{"compound": "InGaCuO4", "space_group": "R3m", "method": "r2SCAN+D4", "DOS within ~0.2 eV of EF [states/eV per atom]": 0.166, "spin polarisation in the vicinity of the Fermi level [%]": -95.13, "maximum local spin moment [Bohr magnetons]": 0.673}
{"compound": "CoNiSbI", "space_group": "P3m1", "method": "rev-vdW-DF2", "DOS within ~0.2 eV of EF [states/eV per atom]": 0.818, "mean carrier speed at the Fermi energy [10⁵ m/s]": 2.291, "spin polarisation in the vicinity of the Fermi level [%]": -24.76, "maximum local spin moment [Bohr magnetons]": 1.687}
{"compound": "Fe2Pt3Ni3", "space_group": "P4mm", "system": "+2% uniaxial strain along [001], other dimensions held", "method": "GGA-PBEsol", "DOS within ~0.2 eV of EF [states/eV per atom]": 0.852, "spin polarisation in the vicinity of the Fermi level [%]": -55.24, "maximum local spin moment [Bohr magnetons]": 3.093, "total energy per atom referenced to zero strain [meV per atom]": 3.873}
{"compound": "Si3C", "space_group": "R3m", "method": "GGA-PBEsol", "DOS within ~0.2 eV of EF [states/eV per atom]": 0.231, "mean carrier speed at the Fermi energy [10⁵ m/s]": 8.306}
{"compound": "Mo3NbN4", "space_group": "Pm-3m", "method": "rev-vdW-DF2", "remark": "doubtful", "DOS within ~0.2 eV of EF [states/eV per atom]": 0.588}
{"compound": "CoCu", "space_group": "P63/mmc", "system": "uniaxially strained by +1.6% along [1-100]", "method": "r²SCAN", "DOS within ~0.2 eV of EF [states/eV per atom]": 0.568, "mean carrier speed at the Fermi energy [10⁵ m/s]": 5.008, "spin polarisation in the vicinity of the Fermi level [%]": -52.56, "maximum local spin moment [Bohr magnetons]": 1.996}
{"compound": "MnSe", "space_group": "P63/mmc", "system": "at 16 GPa", "method": "r²SCAN", "remark": "not the ground state; doubtful: it relaxed to a cell whose proportions differ from the given one's by over 8%", "DOS within ~0.2 eV of EF [states/eV per atom]": 0.507, "mean carrier speed at the Fermi energy [10⁵ m/s]": 4.479, "spin polarisation in the vicinity of the Fermi level [%]": 26.89, "maximum local spin moment [Bohr magnetons]": 4.157}
{"compound": "AuYH4", "space_group": "Cmmm", "system": "at 4.5 GPa", "method": "r²SCAN", "DOS within ~0.2 eV of EF [states/eV per atom]": 0.079}
{"compound": "ScTaSb2Cl2", "space_group": "P2/m", "system": "at 4 GPa", "method": "DFT-LDA", "DOS within ~0.2 eV of EF [states/eV per atom]": 0.506}
{"compound": "SrNbO3", "space_group": "P4/mbm", "system": "-0.8% uniaxial strain along [001]", "method": "r²SCAN", "DOS within ~0.2 eV of EF [states/eV per atom]": 0.242}
{"compound": "LuYNi4Si4", "space_group": "C2/m", "system": "ε_biax = +0.75% in the (001) plane", "method": "WC", "DOS within ~0.2 eV of EF [states/eV per atom]": 0.617}
{"compound": "MoReSe4", "system": "two-dimensional crystal, uniaxial strain εxx = +2.25%, x ∥ shortest lattice vector", "method": "GGA-PBE", "DOS within ~0.2 eV of EF [states/eV per atom]": 0.567, "total energy per atom referenced to zero strain [meV per atom]": 3.653, "uniaxial stress (tension positive) [N/m]": 1.542}
{"compound": "TiSnTe4", "space_group": "P2/m", "system": "at 4 GPa", "method": "GGA-PBE", "DOS within ~0.2 eV of EF [states/eV per atom]": 0.516}
{"compound": "Ni3Au5", "space_group": "P4mm", "method": "DFT-LDA", "remark": "doubtful", "DOS within ~0.2 eV of EF [states/eV per atom]": 0.835, "spin polarisation in the vicinity of the Fermi level [%]": -32.76}
{"compound": "ZrTiSi4", "space_group": "Amm2", "system": "(001)-plane biaxial strain: +1%, cell clamped out of plane", "method": "GGA-PBE", "DOS within ~0.2 eV of EF [states/eV per atom]": 0.248, "total energy per atom referenced to zero strain [meV per atom]": 3.223, "average of the two in-plane principal stresses (tension taken as positive) [GPa]": 3.371}
{"compound": "hcp Pd", "system": "at 4.5 GPa", "method": "DFT-LDA", "DOS within ~0.2 eV of EF [states/eV per atom]": 2.382, "mean carrier speed at the Fermi energy [10⁵ m/s]": 2.283}
{"compound": "Fe2Pt3", "space_group": "R-3m", "method": "optB88-vdW", "DOS within ~0.2 eV of EF [states/eV per atom]": 1.066, "spin polarisation in the vicinity of the Fermi level [%]": -5.81, "maximum local spin moment [Bohr magnetons]": 2.628}
{"compound": "NbMoSe2Te2", "system": "two-dimensional crystal", "method": "r²SCAN", "DOS within ~0.2 eV of EF [states/eV per atom]": 0.413}
{"compound": "InP", "space_group": "P63/mmc", "expt.": "InP (F-43m): shear modulus = 34 GPa, Young's modulus = 89 GPa", "method": "GGA-PBE", "DOS within ~0.2 eV of EF [states/eV per atom]": 0.384, "mean carrier speed at the Fermi energy [10⁵ m/s]": 6.261, "G_VRH [GPa]": 24.68, "polycrystalline Young's modulus (Hill) [GPa]": 66.38, "ΔE relative to the WZ phase [meV per atom]": 300.9}
{"compound": "Ni3Ag3Sn2", "space_group": "P4mm", "system": "+1.5% shear deformation between [110] and [001]", "method": "r²SCAN", "DOS within ~0.2 eV of EF [states/eV per atom]": 0.538}
{"compound": "HfMoO5", "space_group": "Amm2", "method": "GGA-PBEsol", "remark": "doubtful", "DOS within ~0.2 eV of EF [states/eV per atom]": 0.170}
{"compound": "WMo2", "space_group": "C2/m", "system": "+5.4% shear deformation between [010] and [001]", "method": "optB88-vdW", "DOS within ~0.2 eV of EF [states/eV per atom]": 0.583}
{"compound": "BaCaPd4Bi4", "space_group": "I4/mmm", "method": "DFT-LDA", "DOS within ~0.2 eV of EF [states/eV per atom]": 0.541}
{"compound": "SrZrRu2Si2", "space_group": "P4mm", "method": "GGA-PBE", "DOS within ~0.2 eV of EF [states/eV per atom]": 0.793}